Compound & Symmetry & Case & Method & Remark & Surface energy [J/m²] \\
\hline
tetragonal LaAu2GaSn(100) surface & P4/nmm & 6.8 Å film & r2SCAN & - & 1.01 \\
tetragonal ScMnPt2(100) surface & I4/mmm & 4.1 Å film & vdW-DF & doubtful: it includes the strain energy of another functional's geometry & 1.51 \\
cubic MgRhCuSn(110) surface & F-43m & 11.1 Å film & r2SCAN+SOC & doubtful: it includes the strain energy of another functional's geometry & 0.99 \\
orthorhombic Ag3PTe4(100) surface & Pmn2_1 & 4.3 Å film & SOGGA & doubtful: it includes the strain energy of another functional's geometry & 0.40 \\
cubic K2NaZnF6(110) surface & Fm-3m & 5.9 Å film & BEEF-vdW & doubtful: it includes the strain energy of another functional's geometry & 0.52 \\
monoclinic Cu2Ni3Sn2(010) surface & Cm & 3.9 Å film & MACE-MPA-0 (machine-learned potential) & - & 0.96 \\
Nb2WRuO8 & Cmmm & (010) surface, 6.9 Å film & PET-OMat-S (machine-learned potential) & - & 0.81 \\
rhombohedral Mn3Ge2(10-11) surface & R-3m & 8.4 Å film & PET-OMat-S (machine-learned potential) & - & 1.47 \\